Simulation summary

| formula | space group | case | functional | remark | result |
|---|---|---|---|---|---|
| amorphous In-Ga-Zn-O (In:Ga:Zn = 1:1:2) | - | O atom (bonded to 2 In and 2 Zn; 3.28 Å from the defect) at an O vacancy (charge 0; the missing O was bonded to 1 Ga and 2 Zn; nearest metals Ga at 1.5 Å, Zn at 1.6 Å, Zn at 2.0 Å, Zn at 3.5 Å and Zn at 3.6 Å) | LAK on r²SCAN geometries | such values missed their lab check; a learned potential made the glass; the sign means little, as η is near 1 | quadrupole coupling C_Q of ¹⁷O 2.10 MHz |
| bilayer of a-HfO₂ on top of a-In₂O₃ | - | O atom (bonded to 4 In at 2.13 to 2.34 Å; 1.0 Å into the amorphous In2O3 from the interface) in a stack | HSE06 ΔSCF | atoms' shifts narrowly missed their lab check; one small model of the interface | core-level O 1s binding-energy shift (relative to the mean line inside the amorphous In2O3) -0.02 eV |
| one fluorine atom introduced into the amorphous Ti₃₇Al₂₇C₃₆ structure | - | ensemble average over cells, strongest binding site half occupied when equilibrated with ideal F₂ gas | r2SCAN | not checked against measurements; a cell of the glass isn't fully settled; the glass itself settled at a site, which makes this unsure; a site's energy may be too low, if the glass itself settled; a most stable site has a host atom moved to another place, and a lower one may have been missed; a learned potential made the glass | log10 of the gas pressure in bar (25 °C) -129.1; log10 of the gas pressure in bar (100 °C) -101.4; log10 of the gas pressure in bar (400 °C) -52.5 |
| β-Si₃N₄(0001) with NH₂ and NH coverages of 6.0 and 6.0 nm⁻² | - | band of the antisymmetric N-H stretch of weakly hydrogen-bonded NH2 bonded to Si (2 modes per cell) at the reacting site after the step N-H* + Hf(MeCp)2Me(OMe) → N-Hf(MeCp)2(OMe)* + CH4, A_cell = 1.5 nm² | rev-vdW-DF2 | not checked against measurements; the product may have lower forms | infrared intensity (per cell, field normal to the surface) 28 km/mol |
| InGaZnO₄ in the amorphous phase | - | O atom (bonded to 1 Ga and 2 Zn at 1.83 to 1.96 Å), quenched structure 2, no defects | r2SCAN | such values missed their lab check; a learned potential made the glass | quadrupole coupling C_Q of ¹⁷O 5.11 MHz; field-gradient asymmetry η 0.51 |
| H₂ adsorbate on the silicon-terminated (111) face of C54-structured TiSi₂ already covered by 8.8 additional silicon atoms per square nanometer | - | lateral cell area: 1.36 nm² | RPBE//rev-vdW-DF2 | the same calculation in rev-vdW-DF2 missed its lab check on clean surfaces | adsorption energy (negative if bound) 0.02 eV; change in adsorption energy from the clean surface (positive if weaker) 0.01 eV |
| vapor-phase SiH₂ insertion into a bond of SiHCl₃ producing SiH₂ClSiHCl₂ | - | - | ωB97X-D3(BJ) | - | Hirshfeld charge on the less positive Si at the reaction site in the product 0.25 e; Hirshfeld charge on the more positive Si at the reaction site in the product 0.26 e |
| α-cristobalite SiO2(101) with 4.9 single silanols per nm² | - | reaction O-SiMe3* + H2O → O-H* + SiMe3(OH) (inhibitor's displacement; following O-H* + SiMe3(NMe2) → O-SiMe3* + HNMe2; the grafted Si is bonded to one O of the surface), 1.63 nm² cell | r²SCAN+rVV10 | - | zero-point correction to the activation barrier (from the adsorbed state) -0.03 eV; zero-point correction to the transition-state energy (relative to the separated reactants) 0.08 eV; zero-point correction to the adsorption energy before reaction 0.12 eV; zero-point correction to the reaction energy (from the separated reactants to the separated products) 0.03 eV |
| TaC | No. 225 | Pt-on-C substitution, chemical-potential range limited by precipitation of the pure elements or by vacancies forming spontaneously, without other compounds as competing phases | r2SCAN | not checked against measurements | solution energy (Ta-rich, Pt from bulk Pt) 3.48 eV; solution energy (C-rich, Pt from bulk Pt) 4.12 eV |
| atomic Cl adsorbed on Si-terminated tetragonal MoSi2(112) precovered with 4.8 Cl per nm² | - | 1.24 nm² cell | rev-vdW-DF2 | the surface itself rearranges; the layer rearranges into a higher form than its reference, and a lower one may exist | shortest bond from adsorbate Cl to surface Si 2.09 Å |
| amorphous TiO₂ surface bearing 4.1 OH groups per nm² | - | reaction O-H* + Hf(MeCp)2Me2 → O-Hf(MeCp)2Me* + CH4 (Hf(MeCp)2Me2 = dimethylbis(methylcyclopentadienyl)hafnium), slab cell with a surface area of 1.46 nm² | rev-vdW-DF2//r²SCAN+rVV10 | r2SCAN+rVV10 missed its lab check on barriers; one patch of a glass that a learned potential made | activation barrier (from the adsorbed state) 0.28 eV; transition-state energy (relative to the separated reactants) -0.77 eV |
| amorphous ternary oxide containing indium and gallium in a mole ratio of 1 to 5 | - | Ga atom (neighbours O at 1.88, 1.93, 2.00 and 2.16 Å; H at 1.55 Å; nearest metal Ga at 2.83 Å; 1.55 Å from the defect) at an O vacancy holding two H (charge +2; as one H on metal and a hydroxyl; the missing O was bonded to 3 Ga; nearest metals Ga at 2.0 Å, Ga at 2.2 Å, Ga at 2.6 Å, Ga at 3.2 Å and Ga at 3.4 Å) | LAK ΔSCF on r²SCAN geometries | not checked against measurements; a learned potential made the glass; without the cell's charged background, about 0.2 eV higher per unit of positive charge | core-level Ga 2p binding-energy shift (relative to its element's mean in the defect-free film) -0.09 eV |
| (2×1) phase of H-covered Ge(001) | - | reaction SiH2Cl2(g) + H* → SiH2Cl* + HCl(g) (exchange with a surface group; the two bonds swap partners) at a surface Ge atom, lateral cell area of 2.56 nm² | ωB97M-V//r²SCAN+rVV10 | not checked against measurements | activation barrier (from the adsorbed state) 1.94 eV; transition-state energy (relative to the separated reactants) 1.57 eV; reverse barrier (from the adsorbed products) 1.33 eV; overall barrier (largest rise from any state to a later one, desorption included) 1.94 eV |
| F in place of one Si atom 5.4 Å below the Sc-terminated ScSi(010) surface | - | axes c < a < b, F relaxes off the site | rev-vdW-DF2 | this method missed its lab check on pure metals | substitution energy (F taken from gaseous HF minus ½ H2, Si returned to solid Si) 0.31 eV |
| Hf | No. 194 | (0001) I1 intrinsic stacking fault | PBEsol on r²SCAN geometries | not checked against measurements | fault energy 190 mJ/m² |
| cubic Y₂O₃ | - | Ba-on-Y substitution, Wyckoff 8a site, 6-fold coordinated by O, mean neighbour distance 2.28 Å | r2SCAN | - | Bader charge of the Ba atom (defect charge -1) 1.50 e |
| gas-phase dissociative ionization e⁻ + Ga(allyl)Me → GaMe + allyl⁺ + 2 e⁻ | - | - | ωB97M-V//ωB97X-D3(BJ) | not checked against measurements | thermochemical threshold energy at 0 K 8.74 eV |
| monoclinic (P21/c) Hf0.5Zr0.5O2 with Ge on 6.25% of the cation sites | - | clamped to the polar phase's (001) plane at 0% biaxial strain, in its own lowest orientation, one quasi-random Hf15Zr15Ge2O64 cell | r²SCAN+rVV10 | - | effective coordination number of Ge 5.6; mean bond length of Ge 1.931 Å; effective coordination number of Hf 6.7; mean bond length of Hf 2.128 Å; effective coordination number of Zr 6.6; mean bond length of Zr 2.136 Å |
| dissociative electron attachment to gas-phase CF₃CHFCHF₂ yielding CHF₂CFCF₃⁻ + H | - | parent molecule: 1,1,1,2,3,3-hexafluoropropane | CCSD(T)//ωB97X-D3(BJ) | not checked against measurements | thermochemical threshold energy at 0 K 2.04 eV |
| Σ13 (431)/[-111] symmetric tilt CSL boundary in an fcc Al bicrystal | - | - | r2SCAN | not checked against measurements | work of separation 1.60 J/m² |
| gaseous TiH2⁻ | - | quartet, anion of: titanium dihydride | B2GP-PLYP-D3(BJ)//ωB97X-D3(BJ) | the doublet is spin-contaminated, so the true gap may differ much; a ground state's spin is unsure | electronic energy of the doublet relative to the quartet 0.07 eV |
| AlEt3 adsorbed on hydroxylated monoclinic ZrO2(-111), with 4.5 bridging OH per nm² | - | molecularly adsorbed at 0.75 per nm² | HSE06-D3//r²SCAN+rVV10 | not checked against measurements; counts from the monomer, though the vapour can be largely dimers; a bond of the surface opens | adsorption energy (negative if bound) -2.46 eV |
| O-covered Rh(100) at a coverage of 0.9 O atoms/nm², starting from the clean surface | - | reaction 1/2 O2(g) → O(surface), A = 1.15 nm² per surface cell | r²SCAN+rVV10 | this method missed its lab check; its electronic state is in doubt | mean reaction energy (from zero up to this coverage) -2.33 eV |
| cubic BAs | - | Zn-on-B substitution, q = -1, defect density 1×10²⁰ cm⁻³, RTA at 300 K, without phonon-carrier scattering | HSE06 (partly with r²SCAN force constants) + T-matrix and Boltzmann transport | the same calculation in r2SCAN missed its lab check on dopants that give free carriers | phonon frequency (below which 50% of the heat is carried) 3.3 THz; phonon mean free path (below which 50% of the heat is carried) 220 nm |
| ionizing electron–AlCl₃(OH₂) collision in the gas phase that yields the AlCl₃ cation, a neutral H₂O fragment and 2 free electrons | - | - | CCSD(T)//ωB97X-D3(BJ) | not checked against measurements | thermochemical threshold energy at 0 K 12.65 eV |
| rock-salt TiC | Fm-3m | Sb on Ti's site | RPBE | not checked against measurements | relaxation volume 6.3 Å³; slope of the formation energy with tensile biaxial strain in the (001) plane -142 meV/%; slope of the formation energy with tensile strain under uniaxial stress along [100] -57 meV/% |
| single Nb atom on freestanding pristine monolayer MoTe₂ in the 1H phase | - | most stable binding configuration | r²SCAN+rVV10 | - | distance from the sheet's mid-plane 0.00 Å; Bader charge of Nb 1.11 e; Hirshfeld moment of Nb 0.02 μB; net spin moment 1 μB; shortest Nb-Mo distance 2.53 Å; shortest Nb-Te distance 2.67 Å |
| iron–copper neutral-atom pair in isolation | - | lowest state identified, spin-unrestricted SCF | scalar-relativistic CCSD(T) | unlike r2SCAN's | net number of unpaired spins (0.5 Å apart) 3 |
| bilayer of MoSSe (S-Mo-Se from the bottom) on MoSSe (Se-Mo-S from the bottom) in AbA CbC stacking | - | stacking notation starts at the bottom, capitals mark anions | rev-vdW-DF2 | not checked against measurements | valence band maximum relative to the vacuum above -4.852 eV; conduction band minimum relative to the vacuum above -3.920 eV |
| an interstitial O2 molecule in amorphous In-Zn oxide (In:Zn = 1:5) | - | at a site beside a void where it rests at charge 0 as a triplet O2 molecule, with O bonded to no metal, and O bonded to Zn at 2.34 Å | HSE06 (relaxed in HSE06) | a learned potential made the glass; not checked against measurements, and a related check on crystals missed; one site in one model; includes a lasting rearrangement of the glass | effective correlation energy U 1.55 eV |
| the gas-phase dissociative electron attachment e⁻ + BH(OH) → BH + OH⁻ | - | - | r²SCAN-D4//ωB97X-D3(BJ) | not checked against measurements | thermochemical threshold energy at 0 K 4.36 eV |
| ionizing electron–Cr(PF₃)₂ collision in the gas phase that yields the Cr(PF₃) cation, a neutral PF₃ fragment and 2 free electrons | - | - | B2GP-PLYP-D3(BJ)//ωB97X-D3(BJ) | not checked against measurements; spin-contaminated | thermochemical threshold energy at 0 K 6.17 eV |